Calculated properties

When a surface Hf atom (bonded to 7 O; 1.5 Å below the adsorbate-free surface's top heavy atom) beside reacted Ta(NtBu)(NEt2)3 (turned into C16H40N4Ta (with H from the slab, on O)) on hydroxylated monoclinic HfO2(-111) surface (2.3 terminal OH/nm², 2.3 bridging OH/nm²) (coverage 0.57 per nm²) is calculated with r2SCAN on r2SCAN+rVV10 geometries (remark: other products may be lower), the Bader charge of Hf (ground state) is 2.67 e and the Bader charge of Hf (with the core hole, counting its charge) is 2.81 e.